DFT results

PBEsol, for the best-conducting or the mean polarisation run on MgPdAs [F-43m], wavelength: 633, thickness: 10 finished: ħω_p of the lowest plasmon (most conductive polarisation or polarisation average) = 15.86 eV